DFT results

formula	symmetry	case	functional	result
tetragonal Cs3RbTe2	P-4m2	+1.5% biaxial strain parallel to (001), zero out-of-plane strain	r2SCAN+D3(BJ)	lowest optical phonon at the zone centre (negative if imaginary) 36.97 cm⁻¹; mean electronic relative permittivity 3.268; long-wavelength refractive index (mean over directions) 1.808; birefringence (extraordinary less ordinary index) -0.003
hexagonal Sc4InAl	P-6m2	-	PET-OMat-S (machine-learned potential)	lowest optical phonon at the zone centre (negative if imaginary) 60.61 cm⁻¹